Task: estimate the r²SCAN+rVV10 result for orthorhombic C9H12N4S2 in Fdd2.
Answer: hole effective mass along [100] 1.5 m_0, hole effective mass along c 1.6 m_0 and hole effective mass along b 13 m_0

Task: estimate the r2SCAN result for tetragonal La2Co3IrP4 in P-4m2.
Answer: La-site Vzz -2.23 ×10²¹ V/m², (Vxx − Vyy)/Vzz at the La site 0.99, absolute value of eQV_zz/h at the lanthanum nucleus 11.1 MHz and highest-frequency La NQR line 2.13 MHz

Task: estimate the r²SCAN+rVV10 result for monoclinic Y6Sn2SbSe3 in C2/m.
Answer: atomic volume 27 Å^3/atom

Q: What does r2SCAN give for monoclinic Ca4MgIr in C2/c?
A: The Mg-site Vzz is -0.51 ×10²¹ V/m², the (Vxx − Vyy)/Vzz at the Mg site is 0.48, the absolute value of eQV_zz/h at the magnesium nucleus is 2.48 MHz and the highest-frequency Mg NQR line is 0.713 MHz.